At the ωB97M-V/SMD//B3LYP-D4 level, the aqueous cleavage of the Si-Cl bond of SiCl3-Cl by acid hydrolysis with H3O⁺ (3 further explicit waters, etchant at 1 mol/L, associative path) (remark: this method missed its lab check; probably too high, as the hydronium must stay beside the bond) shows a relative electronic energy of the pre-reactive complex (separated reactants set to zero) of -11.8 kJ/mol, an electronic energy of transition state 1 (silicon–oxygen bond formation) referenced to the infinitely separated reactants of 8.6 kJ/mol, a ΔE_elec of the intermediate (adduct) vs. separated reactants of -7.0 kJ/mol, a ΔE_el(TS2, Si–Cl cleavage + 2 H transfers) vs. separated reactants of 19.3 kJ/mol and an electronic energy ΔE of the product complex referenced to the free reactants of -37.8 kJ/mol.

According to ωB97M-V/SMD//B3LYP-D4 with no outer waters, C₄H₁₄N₃(1+) (solvent: water) (singlet, protonated at amine N; ligand, in any protonation state: diethylenetriamine) has a partial charge on the most negative donor atom from intrinsic atomic orbital analysis of -0.72 e and an intrinsic atomic orbital (IAO) charge of the most positive hydrogen of 0.355 e.

At the HSE06 (partly with r²SCAN force constants) + T-matrix and Boltzmann transport level, Au on C's site in C (space group Fd-3m) (charge -1, 2 unpaired electrons, no free-carrier scattering, 1e20 defects/cm³) (remark: the same calculation in r2SCAN missed its lab check on dopants that give free carriers; leaves out scattering by the defect's spin or reorientation; rough, as its spin state depends on the k-points) shows an average phonon-defect scattering rate at 4 THz of 100 ns⁻¹, an average phonon-defect scattering rate at 6 THz of 100 ns⁻¹, an average phonon-defect scattering rate at 8 THz of 77 ns⁻¹, an average phonon-defect scattering rate at 12 THz of 210 ns⁻¹, an average phonon-defect scattering rate at 16 THz of 170 ns⁻¹ and an average phonon-defect scattering rate at 24 THz of 130 ns⁻¹.

At the transition-state theory on ωB97M-V//r²SCAN+rVV10 level, the ligand transfer F* + TiCl4 → Cl* + TiFCl3, which hands Cl to a top Ga atom (originally bonded to 3 F and 2 O) on fluorinated β-Ga2O3(010), with 11.6 F per nm² (1.37 nm² cell) (remark: r2SCAN+rVV10 missed its lab check on barriers; a higher saddle may lie on the way; a lower path may exist; the products lie above the transition state; the saddle may be that of another motion; the surface is metastable, as it has a lower form) shows a log10(k/s⁻¹) from the adsorbed state at 150 °C of 6.1, a log10(k/s⁻¹) from the adsorbed state at 250 °C of 7.4 and a log10(k/s⁻¹) from the adsorbed state at 350 °C of 8.2.

At the HSE06 on r²SCAN+rVV10 geometries level, Dy-substituted m-phase Hf₀.₅Zr₀.₅O₂ (P21/c) with a Dy cation fraction of 6.25% and a compensating O-vacancy fraction of 1.56% (stress-free, one quasi-random Hf15Zr15Dy2O63 cell) (remark: not checked against measurements; 4f levels left out) shows a calculated VBM–CBM gap (counting any defect levels) of 5.26 eV.

At the ωB97X-D3(BJ) level, the gas-phase reaction Si(CH3)3(NHSi(CH3)3) + cyclo[CH2SiH2CH2SiH2] → Si(CH3)3(CH2SiH2CH2SiH2NHSi(CH3)3) (second reactant: a molecular model of a carbosilane ring of two Si; surface modeled: a low-k organosilicate) shows a bond length r(Si–N) (reactant 1, reacting bond) of 1.73 Å, a Si-N Mayer BO (reacting bond, reactant 1) of 1.08, a q_Hirshfeld(Si) at the reaction site in the first reactant of 0.42 e, a r(Si-C) for the reacting bond of reactant 2 of 1.89 Å, a BO_Mayer(Si–C) of the reacting bond in reactant 2 of 1.03 and a partial atomic charge (Hirshfeld) on the reacting silicon of the second reactant of 0.34 e.

According to LAK on r²SCAN geometries, an H atom (of a hydroxyl; nearest O at 1.013 and 1.51 Å; its O has Ga at 1.89 Å (which has 5 O), In at 2.08 Å (5 O)) at interstitial H (charge +1; as a hydroxyl; nearest metals Ga at 2.5 Å, In at 2.6 Å, In at 2.7 Å, In at 2.9 Å and Ga at 2.9 Å) in a-InGaZnO₄ (remark: such values missed their lab check, which had only other elements; a learned potential made the glass; includes a lasting rearrangement of the glass) has a quadrupolar coupling C_Q(²H) of 0.157 MHz and a quadrupolar asymmetry parameter η_Q of 0.08.

According to r²SCAN+rVV10, the reaction C6H6N* + H* → aniline at a full inhibitor layer of aniline (bound by aniline + OH* → C6H6N* + H2O; 3.6 per nm²) on w-CoO(0001) with a bridging OH density of 5.7 × 10¹⁴ cm⁻² (Co native oxide model) (1.40 nm² cell) (remark: this method missed its lab check on layers' densities and losses) has a ΔE_rxn to the adsorbed products of 0.59 eV.

According to transition-state theory on RPBE//r²SCAN+rVV10, the reaction O-H* + (O)2Zr(C5H5)(NMe2)* → (O)3Zr(C5H5)* + HNMe2 (later ligand exchange; following O-H* + ZrCp(NMe2)3 → O-Zr(C5H5)(NMe2)2* + HNMe2 and then O-H* + O-Zr(C5H5)(NMe2)2* → (O)2Zr(C5H5)(NMe2)* + HNMe2; the grafted Zr is bonded to three O of the surface) on m-ZrO₂(1̄11) surface hydroxylated with 4.5 bridge-bonded OH per nm² (1.33 nm² cell) (remark: r2SCAN+rVV10 missed its lab check on barriers; the products lie above the transition state) has a log10[k(100 °C)/s⁻¹] of 0.6, a log10[k(200 °C)/s⁻¹] of 3.1, a log10[k(300 °C)/s⁻¹] of 4.8 and a log10[k(400 °C)/s⁻¹] of 6.0.

At the r²SCAN+rVV10 on rescaled rev-vdW-DF2 geometries level, one Ru solute atom at a substitutional site 5.2 Å under the FM Ni(100) surface (remark: the same calculation in rev-vdW-DF2 missed its lab check on pure metals) shows a ΔE for host + Ru(s) → host with Ru replacing one Ni + Ni(s, ferromagnetic) of 0.42 eV.

At the scalar-relativistic r²SCAN level, the P + Se system (two neutral atoms in free space) (lowest electronic state found) shows an excitation energy from the lowest to the next electron configuration found at 0.25 Å of 0.40 eV, an excitation energy from the lowest to the next electron configuration found at 0.3 Å of 0.05 eV, an excitation energy from the lowest to the next electron configuration found at 0.35 Å of 0.51 eV, an excitation energy from the lowest to the next electron configuration found at 0.4 Å of 0.63 eV, an excitation energy from the lowest to the next electron configuration found at 0.45 Å of 0.60 eV and an excitation energy from the lowest to the next electron configuration found at 0.5 Å of 0.58 eV.

According to ωB97M-V//r²SCAN+rVV10, SiH2I2 adsorbed on Si(100)-(2×1), with one H on each dimer atom (coverage 0.85 per nm², intact) (remark: not checked against measurements) has an electronic adsorption energy ΔE_ads, exothermic negative of -0.50 eV.

At the DLPNO-CCSD(T)/CBS//B3LYP-D4 plus ωB97M-V/SMD solvation level, aqueous-phase Si–O bond scission by HF + H₃O⁺ in the SiO₂ model cluster Si(OH)F₂-OSiH₃ (3 further explicit waters, etchant at 1 mol/L, its parts already together, associative path) (remark: this method missed its lab check) shows a relative Gibbs energy of the pre-reactive complex (25 °C, separated reactants as zero) of 29.5 kJ/mol, a free energy of TS1 (Si–F formation with H transfer) relative to the isolated reactants at 25 °C of 53.6 kJ/mol, a G_rel of the 1st intermediate (adduct, T = 25 °C, referenced to separated reactants) of 30.2 kJ/mol, a TS2 free energy referenced to the free reactants (H-transfer step, T = 25 °C) of 40.4 kJ/mol, a Gibbs free energy of the second intermediate (adduct) relative to the separated reactants at 25 °C of 27.9 kJ/mol and a Gibbs free energy of TS3 (Si-O bond cleavage) relative to the separated reactants at 25 °C of 30.4 kJ/mol.

At the rev-vdW-DF2 level, few-layer MoS₂ (N = 4, stacking order AbA BcB CbC AcA) (sites lettered from the bottom, anions in capitals) (remark: not checked against measurements) shows an average electrostatic potential at the atoms of layer 2 relative to those of layer 1 (layers numbered from the bottom) of -53.0 mV, an average electrostatic potential at the atoms of layer 3 relative to those of layer 2 (layers numbered from the bottom) of 0.0 mV and an average electrostatic potential at the atoms of layer 4 relative to those of layer 3 (layers numbered from the bottom) of 53.0 mV.

At the RPBE at r²SCAN's lattice level, a vacancy of Al next to interstitial H in wurtzite AlN (space group P63mc) (charge -2, Cs symmetry, local vibrational mode: the 2nd highest of 3, a bend or wag of H across its bond to N) shows a harm. freq. of 988 cm-1.

According to PBE0-D3(BJ)//ωB97X-D3(BJ), the gas-phase dissociation ZrCl3(StBu) → ZrCl2(StBu) + Cl (remark: not checked against measurements) has a bond dissociation energy D_0 of 4.97 eV.

At the RPBE on r²SCAN+rVV10 geometries level, one Sb atom on free-standing pristine monolayer InSe (remark: not checked against measurements; assumes that the spin changes freely) shows a trans-sheet penetration energy barrier measured from the as-landed position of 1.41 eV.

According to r²SCAN+rVV10, HfCp2Me2 adsorbed on bare Ru(0001) (coverage 0.99 per nm², intact) (remark: this method missed its lab check; at best metastable, as a reacted form is lower in r2SCAN+rVV10) has an electronic adsorption energy ΔE_ads, exothermic negative of -1.96 eV.

According to ωB97M-V//ωB97X-D3(BJ), the gas-phase dissociation Ir(O)H2 → IrH2 + O (remark: not checked against measurements) has a bond dissociation energy D_0 of 4.42 eV.

According to ωB97M-V//ωB97X-D3(BJ), the reaction TaCl₅(g) + e⁻ → TaCl₄(g) + Cl⁻(g) (remark: not checked against measurements) has a 0 K thermochemical limit for the reaction of -0.07 eV.

According to HSE06 on r²SCAN geometries, a Zn atom (bonded to 3 O and 1 H; to 4 O without the defect; 1.71 Å from the defect) at an O vacancy holding two H (charge 0; as two H on metals; the missing O was bonded to 2 Ga and 1 Zn; nearest metals Ga at 1.7 Å, Zn at 2.0 Å, Ga at 2.0 Å, Ga at 3.1 Å and In at 3.4 Å) in amorphous 1:3:2 indium-gallium-zinc oxide (remark: such values missed their lab check; a learned potential made the glass) has a ⁶⁷Zn NMR quadrupolar coupling parameter C_Q of 20.8 MHz.

At the rev-vdW-DF2 level, inward diffusion of N at the Cu(111) surface (2.0 N atoms/nm², from its most stable site on the surface to that up to 2.15 Å deep) shows an effective barrier for the overall process, ZPE not included of 0.62 eV, a ZPE correction to E_a of -0.01 eV and a pre-exponential factor at 300 °C of 6e+12 s⁻¹.

According to optB88-vdW//rev-vdW-DF2, AlH(CH₃)₂Cl* + Ti(CH₃)Cl₂* → Al(CH₃)₂Cl* + TiH(CH₃)Cl₂* on Al₃Ti(110) (Al termination) (remark: this method puts whole depositions too far uphill; an adsorbate has partly split) has a surface reaction energy ΔE, each adsorbate in its own cell of -0.24 eV.

At the DFT (r2SCAN) level, a vacant N site complexed with Mg on the Si site in beta-silicon nitride (space group #176) (charge +1, Cs symmetry, local vibrational mode: the 2nd highest of 2, mostly of atoms other than the defect's Mg) (remark: may lie within the host's longitudinal optical band) shows a harm. freq. of 1186 cm-1.